crystal	space group	case	functional	remark	result
amorphous In-Ga-Zn oxide (In:Ga:Zn = 2:1:3)	-	Zn atom (bonded to 4 O at 1.92 to 2.06 Å), defect-free, quenched sample 7	HSE06 on r2SCAN geometries	such values missed their lab check; a learned potential made the glass	C_Q (e²qQ/h) of ⁶⁷Zn 24.6 MHz
defect-free freestanding 1H-MoS₂ monolayer with one S atom on it	-	-	r2SCAN+rVV10	bonds of the sheet break open; the guest pulls one of the sheet's atoms from its place; the atom probably desorbs more easily than it passes; changing places with one of the sheet's atoms may be far easier	zero-point correction to the translocation barrier relative to the initial adsorption site 0.02 eV
the gas-phase dissociative electron attachment e⁻ + W(CO)4(thf) → W(CO)3(thf)⁻ + CO	-	thf: tetrahydrofuran	PBE0-D3(BJ)//ωB97X-D3(BJ)	not checked against measurements	thermodynamic threshold energy at 0 K 1.11 eV
O interstitial near the interface of SiO₂ on Si(001) at −1.5% biaxial strain	-	0.1 Å from interface 1 into the Si, 2×Si bonds at Q = 0, 2×Si bonds at Q = -2, EF at Si valence-band top, chemical potential from the isolated O₂ molecule	hybrid DFT (HSE06)	one site in one model; its rebonding leaves an atom further out short of a bond; not checked against measurements	defect formation energy E_f for q = -1 -0.25 eV; defect formation energy E_f for q = -2 0.68 eV
Pt ad-cluster of 2 atoms on Rh(111)	-	most favorable stacked or standing-up configuration	DFT-PBEsol	-	closest Pt···Pt contact within the cluster 2.30 angstrom; distance to the nearest surface Rh atom 2.49 angstrom; Bader charge transfer from the cluster to the support (positive when the cluster loses electrons) -0.27 e; net Hirshfeld spin moment of the cluster 0.0 Bohr magnetons; cluster–support adhesion energy, E_adh (gas-phase cluster fixed in the adsorbed geometry as reference, positive for binding) 4.34 eV
bare zinc-blende ZnS(110)	-	S atom (bonded to H and C, and to Zn of the surface) of intact adsorbed EtSH, θ = 0.82 nm⁻²	PBEsol ΔSCF on r2SCAN+rVV10 geometries	not checked against measurements	S 2p3/2 core-level shift relative to S bonded to H and C in gas-phase ethanethiol -0.12 eV
In-Ga-Zn oxide (amorphous, 3:2:1 metal atomic ratio)	-	O atom (bonded to 1 In, 2 Ga and 1 Zn at 1.93 to 2.38 Å), quenched, defect-free, sample ID 4	DFT (r2SCAN)	such values missed their lab check; a learned potential made the glass	nuclear quadrupole coupling constant C_Q of ¹⁷O -1.22 MHz; electric field gradient asymmetry parameter 0.75
gaseous Ir(MeCp)(cod)	-	name: (1,5-cyclooctadiene)(methylcyclopentadienyl)iridium	binary-encounter-Bethe (BEB) theory on G0W0 levels//ωB97X-D3(BJ)	not checked against measurements	electron-impact total ionization cross section (TICS) at 8 eV 0.336 Å²; electron-impact total ionization cross section (TICS) at 10 eV 2.10 Å²; electron-impact total ionization cross section (TICS) at 12 eV 4.81 Å²; electron-impact total ionization cross section (TICS) at 15 eV 10.3 Å²; electron-impact total ionization cross section (TICS) at 20 eV 20.3 Å²; electron-impact total ionization cross section (TICS) at 30 eV 34.2 Å²
baddeleyite (zirconium(IV) oxide)	-	Mg at the Zr position adjacent to C at the O position, charge -1, spin 1/2, on the O site with 3 Zr at a mean 2.09 Å, about C1 symmetry, nucleus: Zr with 6 O at 2.05 to 2.29 Å and 1 C at 2.61 Å, 2.61 Å from the atom with the most spin	r2SCAN on HSE06 geometries	this charge is never the stable one; the isotropic part is numerically unsure by about 3 MHz; the isotropic part lacks core polarization; in a test radical the isotropic part was over 25% off the all-electron value	⁹¹Zr Fermi contact term A_iso -57.4 MHz
amorphous In-Zn-O with In:Zn = 2:1	-	O atom (neighbours In at 2.16 Å (which has 5 O), In at 2.16 Å (6 O), In at 2.22 Å (5 O), In at 2.41 Å (6 O); 2.7 Å from the defect) at interstitial H (charge -1; as H on metal; nearest metals In at 1.9 Å, In at 1.9 Å, In at 2.5 Å, In at 3.1 Å and In at 3.4 Å)	DFT (r2SCAN)	not checked against measurements; a learned potential made the glass; the structure isn't a minimum in HSE06; usually not the lowest form at this charge; includes a lasting rearrangement of the glass; without the cell's charged background, about 0.2 eV higher per unit of positive charge; with the core hole its sign may differ	initial-state O 1s core-level binding energy shift relative to the O average in the defect-free film -0.48 eV; initial-state O 1s core-level binding energy shift relative to the same atom in the defect-free structure -0.28 eV
(2×1) Si₀.₅Ge₀.₅(100) with one hydrogen atom chemisorbed on each atom of the surface dimers	-	etch step (*Ge)2(*SiH)Ge• + C2F6(g) → (*Ge)2(*SiH)GeF + CF3(CF2)(g) (the dangling bond taking F from C2F6), in-plane cell area of 1.22 nm²	HSE06-D3(BJ)//r2SCAN+rVV10 with a ωB97M-V cluster correction	r2SCAN+rVV10 missed its lab check on barriers; one random arrangement of the alloy; semilocal DFT tends to lower or remove radicals' barriers	activation energy from the adsorbed state 1.74 eV; E(TS) − E(separated reactants) 1.54 eV; backward activation energy Ea,b (adsorbed products as reference) 1.19 eV; maximum energy increase from any state to any later state along the reaction path, counting desorption 1.74 eV
initially bare Ag(111), after adsorbing 20.8 F per nm²	-	reaction F(g) → F(surface), 0.86 nm² cell	RPBE//r2SCAN+rVV10	r2SCAN+rVV10 missed its lab check; a rebuilt layer, which a real surface needn't reach	mean energy of reaction for building up this coverage from zero -2.87 eV
aluminium nitride	-	Zr at the Al position adjacent to Sc at the Al position, charge -1, spin 1, about Cs symmetry, nucleus: Al with 4 N at 1.80 to 1.91 Å, 3.2 Å from the atom with the most spin, mean of 2 alike	hybrid DFT (HSE06)	the isotropic part lacks core polarization	smallest-magnitude principal value of the ²⁷Al hyperfine tensor 10.1 MHz; ²⁷Al principal hyperfine constant Aii (middle in magnitude) 11.0 MHz; largest-magnitude principal value of the ²⁷Al hyperfine tensor 12.7 MHz
bond-breaking step CH₃CH₂I* → CH₂CH₂I* + hydrogen adatom on molybdenum (110) with a preadsorbed CH₂CHCHCH₂ density of 1.8 nm⁻²	-	A = 1.12 nm²	RPBE//rev-vdW-DF2	the layer has a lower arrangement that the search missed; the saddle is mainly another motion than the bond's breaking; further bonds break past the saddle	activation energy from the adsorbed reactant 0.27 eV
titanium disilicide	No. 70	Sc diffusion by exchange with a vacancy, substitutional on the Ti site, paired with V_Ti, lattice parameters a < b < c	DFT (r2SCAN)	not checked against measurements	binding energy of the solute–vacancy pair (positive values mean binding) 0.12 eV
clean, symmetrically dimerized (2×1) diamond(100) surface	-	O atom (in C2H5O; bonded to C, and to C of the surface) of reacted EtOH (split into C2H5O (on C) and H (on C)), θ = 0.99 nm⁻²	r2SCAN+rVV10	other products may be lower	r(O-C) 1.43 angstrom; adsorbate–surface O–C bond length 1.39 angstrom; vertical position with respect to the top non-H surface atom prior to adsorption 1.3 angstrom
In-Ga-Zn oxide (amorphous, 4:1:1 metal atomic ratio)	-	In atom (with a share of the trapped electrons; neighbours O at 2.13, 2.21, 2.28 and 2.31 Å; nearest metal Ga at 2.60 Å; 1.92 Å from the defect) at an O vacancy with one H 3.2 Å away (charge -1; as H on metal; the missing O was bonded to 2 In, 1 Ga and 1 Zn; the metals nearest to the vacant site are Ga at 1.5 Å, In at 1.9 Å, In at 2.1 Å, Ga at 3.7 Å and In at 3.8 Å)	DFT (r2SCAN)	such values missed their lab check, which had only other elements; a learned potential made the glass; it may ionize in a larger cell; metals trap two of the electrons, and in HSE06 such forms are almost never as stable as charge +1; includes a lasting rearrangement of the glass; the sign means little, as η is near 1	C_Q(¹¹⁵In) 259 MHz; electric field gradient asymmetry parameter 0.98
reaction Ru(C6H6)(chd)* → Ru(C6H6)* + chd* on Ru(0001) precovered with 7.5 CO per nm²	-	1.59 nm² cell, chd: 1,3-cyclohexadiene	harmonic transition-state theory on r2SCAN+rVV10//rev-vdW-DF2	the same calculation in rev-vdW-DF2 missed its lab check on clean surfaces' barriers; the barrier may be too high, as the path starts above the reactants' lowest state; the path may rise further; only an estimate, as no saddle converged; may be too fast, as any rise to the separated fragments isn't counted	log10 of the forward rate coefficient in s⁻¹ at 200 °C -9.7; log10 of the forward rate coefficient in s⁻¹ at 300 °C -5.8; log10 of the forward rate coefficient in s⁻¹ at 400 °C -3.0
ferroelectric Pca21-phase ZrO₂ with uncompensated V_O (1.56% of O sites)	-	biaxially strained (+2%) (111) film, Zr₃₂O₆₃ cell, single-domain reversal with O anions crossing the cation planes, through the Pbcm structure	HSE06 on r2SCAN+rVV10 geometries	-	theoretical band gap Eg (at the transition state) 2.55 eV
Ti	P63/mmc	Ti vacancy at the I2 stacking fault on (0001)	PBEsol on r2SCAN geometries	not checked against measurements	E_seg at the site nearest the fault plane, negative for binding 0.022 eV; E_seg at the most stable site near the fault, negative for binding -0.047 eV
ordered In₀.₅Ga₀.₅As	-	primary knock-on arsenic atom, CuAu-ordered zinc blende, PKA bonded to 2 Ga and 2 In, 144-atom supercell, 0 K, recoil along [1 -0.47 -0.69], 56° from the nearest bond direction, impact parameter 1.2 Å to the In atom 4.8 Å ahead, single trajectory at E_PKA = 13.1 eV	PBEsol on r2SCAN geometries	not checked against measurements	total formation energy of the relaxed residual defects 5.21 eV
the reaction Ir(hfac)(CO)2* → Ir(hfac)(CO)* + CO* on Ir(111) precovered with 5.6 NH per nm²	-	1.61 nm² cell, hfac: hexafluoroacetylacetonate	harmonic transition-state theory on optB88-vdW//rev-vdW-DF2	the same calculation in rev-vdW-DF2 missed its lab check on clean surfaces' barriers; the layer rearranges into a lower form than its reference; the layer has a lower arrangement that the search missed; the barrier may be too high, as the path starts above the reactants' lowest state; counts from the reactant's rearranged layer; the top may be too high, as its layer is in a higher form than the reactant's; the search may have missed a lower arrangement of the layer; may be too fast, as any rise to the separated fragments isn't counted	log10 of the forward rate coefficient in s⁻¹ at 200 °C 4.6; log10 of the forward rate coefficient in s⁻¹ at 300 °C 6.1; log10 of the forward rate coefficient in s⁻¹ at 400 °C 7.2
Cu₂LaSi₂	No. 139	orientation-averaged, single crystal, diffuse surface scattering (p = 0)	r2SCAN + a Boltzmann size-effect model	not checked against measurements; its bulk resistivity comes from a calculation that missed its lab check	295 K resistivity of a 5 nm-thick film 27.1 uOhm cm; 295 K resistivity of a 10 nm-thick film 20.2 uOhm cm; 295 K resistivity of a 20 nm-thick film 16.4 uOhm cm; 295 K resistivity of a 50 nm-thick film 14.2 uOhm cm
aminated monoclinic HfO2(001), with 3.8 bridging NH2 and 3.8 bridging OH per nm², then modified (NH2 replaced by Br: 0.9 per nm²)	-	recoil ejection of Br from the surface, 1.06 nm² slab at 0 K, Br launched along the outward normal from 0.19 Å below the top atom, 1 bond to substrate Hf	r2SCAN molecular dynamics	not checked against measurements	outward E_kin of Br after escape (estimate for 6.237 eV recoil) 0.42 eV; outward E_kin of Br after escape (estimate for 7.352 eV recoil) 1.56 eV